First-principles data

Within GGA-PBEsol, PdAuBi8 in C222 (-3% biaxial strain in the (100) plane) is found to have a calculated band-gap energy of 0.0 eV. Cu2InScO4 in P-3m1, trigonal (on the lattice of Cu2InAlO4) was studied in r²SCAN+D3(BJ), where its calculated band-gap energy equals 1.3 eV.